Computed values

We ran LDA on r²SCAN+rVV10 geometries on an unsupported 6-cation-layer (001) slab cleaved from ferroelectric o-Hf0.5Zr0.5O2 (Pca21) (polar axis c, Hf and Zr in alternate planes, with 4 H2O taken up on each face and 1 × (H⁺ taken off on the positive face and H⁺ added on the negative face) per 26 Å² cell) (remark: not checked against measurements; some molecules are loosely bound and turn easily; sensitive to the arrangement of H) and found that its vacuum level on the side the polarization points toward minus that on the opposite side is -0.17 eV.
We ran LDA on r²SCAN+rVV10 geometries on an unsupported 6-cation-layer (001) slab cleaved from ferroelectric o-ZrO2 (Pca21) (polar axis c, with 2 × (OH⁻ added on the positive face and H⁺ added on the negative face) per 27 Å² cell, faces named by its polarization as cut) (remark: not checked against measurements; the film left that phase as it relaxed, and what it became depends on the search; sensitive to the arrangement of H) and found that its vacuum level on the side the polarization points toward minus that on the opposite side is 0.00 eV.